First-principles data

- Si(100)-(2×1):H,OH (one of each per dimer, OH at the same end of every dimer in a row), band of the O-H stretch of OH bonded to Hf and Si (one mode per cell) at the reacting site before the step O-H* + O-HfCl3* → (O)2HfCl2* + HCl (earlier: HfCl4 binds at O-H and loses Cl as HCl), 1.2 nm² cell: rev-vdW-DF2 (remark: not checked against measurements) IR intensity per cell from the dynamic dipole normal to the surface 16 km/mol
- alpha-cristobalite SiO$_2$ (101) surface carrying 4.9 × 10¹⁴ single silanols/cm², band of the bend of OH bonded to Si (mixed with the Si-O stretch of OH bonded to Si; motion of the slab's own bonds; 3 modes per cell) at the reacting site after the step O-H* + HfI4 → O-HfI3* + HI, 1.6 nm² cell: PBEsol (remark: not checked against measurements; the product may have lower forms; less sure, as it couples to atoms that were held; rough, from few k-points) per-cell infrared absorption intensity summed over x and y in the surface plane 760 km/mol
- amorphous Si$_3$N$_4$ surface terminated with 4.3 NH$_2$ and 4.3 NH groups per nm², band of the symmetric N-H stretch of hydrogen-bonded NH2 bonded to Si (one mode per cell) at the reacting site before the step N-H* + Hf(NMe2)4 → N-Hf(NMe2)3* + HNMe2, 1.2 nm² cell: r2SCAN+rVV10 (remark: not checked against measurements; one small patch, and a learned potential made the glass) IR intensity per cell from the dynamic dipole normal to the surface 2.3 km/mol